First-principles data

[DFT (r2SCAN)] Au₂CuSn [Fm3̄m], external pressure of 2 GPa (remark: without LO-TO splitting): top zone-centre optical mode = 126 cm^-1
[MACE-MPA-0 (machine-learned potential)] AlB₃NP₃ [Pm] (remark: without LO-TO splitting): top zone-centre optical mode = 647 cm^-1
[MACE-MPA-0 (machine-learned potential)] CoCu5 [C2/m] (remark: without LO-TO splitting): top zone-centre optical mode = 241 cm^-1
[MACE-MPA-0 (machine-learned potential)] YSc3AlN5 [Imm2] (remark: without LO-TO splitting): top zone-centre optical mode = 663 cm^-1
[MACE-MPA-0 (machine-learned potential)] BaCuSeO₆ [P312] (remark: without LO-TO splitting): top zone-centre optical mode = 594 cm^-1
[PET-OMat-S (machine-learned potential)] HfFe4Ag [F-43m] (remark: without LO-TO splitting): top zone-centre optical mode = 314 cm^-1
[PET-OMat-S (machine-learned potential)] Mo2CuAl2Ga [I4/mmm] (remark: without LO-TO splitting): top zone-centre optical mode = 356 cm^-1
[SevenNet-0 (machine-learned potential)] PtCoGeSi [Pm] (remark: without LO-TO splitting): top zone-centre optical mode = 369 cm^-1
[DFT (PBEsol)] MgIn2Se2Te2 [C2] (remark: without LO-TO splitting): top zone-centre optical mode = 263 cm^-1
[DFT (PBEsol)] MnFe₄Co₂Ni [I4/mmm] (remark: without LO-TO splitting): top zone-centre optical mode = 320 cm^-1
[PET-OMat-S (machine-learned potential)] Sc₆MnGeN [F4̄3m] (remark: without LO-TO splitting): top zone-centre optical mode = 484 cm^-1
[PET-MAD-S 1.6 (machine-learned potential)] ScIn2BN4 [R3m] (remark: without LO-TO splitting): top zone-centre optical mode = 1186 cm^-1
[DFT (PBEsol)] BaSrTi₂O₆ [P4mm], ε_biax = +1.6% in the (001) plane (remark: without LO-TO splitting): top zone-centre optical mode = 744 cm^-1
[MACE-MPA-0 (machine-learned potential)] TiCo [Pm3̄m] (remark: not the ground state; without LO-TO splitting): top zone-centre optical mode = 158 cm^-1
[PET-OMat-S (machine-learned potential)] Ba3GeS4 [P4/mmm] (remark: without LO-TO splitting): top zone-centre optical mode = 299 cm^-1
[rev-vdW-DF2] Pd₂CuSn [P4/mmm] (remark: without LO-TO splitting): top zone-centre optical mode = 199 cm^-1
[rVV10] C₂₂H₁₈Cl₂N₂Pd [P1̄], external pressure of 4 GPa (remark: without LO-TO splitting): top zone-centre optical mode = 3159 cm^-1
[DFT (r2SCAN)] SbGaO₂S [P4mm] (remark: without LO-TO splitting): top zone-centre optical mode = 539 cm^-1
[DFT (LDA)] C₂N₂Se [Cmce] (remark: without LO-TO splitting): top zone-centre optical mode = 2229 cm^-1
[PET-OMat-S (machine-learned potential)] In3Ga4NAs6 [R3m] (remark: without LO-TO splitting): top zone-centre optical mode = 488 cm^-1
[DFT (PBEsol)] Y₃AlO₆ [R3], external pressure of 9 GPa (remark: without LO-TO splitting): top zone-centre optical mode = 700 cm^-1
[DFT (PBEsol)] Y₅O [R3̄m] (remark: without LO-TO splitting): top zone-centre optical mode = 337 cm^-1
[r²SCAN+D3(BJ)] Cs₂HfO₃ [P2₁/c] (remark: without LO-TO splitting): top zone-centre optical mode = 784 cm^-1
[rVV10] MgCo4Ga3 [P4/mmm] (remark: without LO-TO splitting): top zone-centre optical mode = 340 cm^-1
[DFT (PBEsol)] Nb₃MoAl₂B₂ [P3m1] (remark: without LO-TO splitting): top zone-centre optical mode = 682 cm^-1
[PET-MAD-S 1.6 (machine-learned potential)] Ba₂Au₂STeF₂ [P4mm] (remark: without LO-TO splitting): top zone-centre optical mode = 254 cm^-1
[DFT (PBEsol)] ordered Hf₀.₈Zr₀.₂Ag [P4/mmm] (remark: without LO-TO splitting): top zone-centre optical mode = 171 cm^-1
[SevenNet-0 (machine-learned potential)] Al₂ZrTaN₄ [P2/m] (remark: without LO-TO splitting): top zone-centre optical mode = 769 cm^-1
[GFN1-xTB (tight binding)] Pb₄CdTe₅ [C2/m] (remark: without LO-TO splitting): top zone-centre optical mode = 152 cm^-1
[hybrid DFT (HSE06)] La2Pd4P3 [I-4m2] (remark: without LO-TO splitting): top zone-centre optical mode = 370 cm^-1
[DFT (PBEsol)] ZrPdGe [P6₃mc] (remark: without LO-TO splitting): top zone-centre optical mode = 234 cm^-1
[hybrid DFT (HSE06)] MgLa₂Zn₃Al₄ [P4̄m2] (remark: without LO-TO splitting): top zone-centre optical mode = 326 cm^-1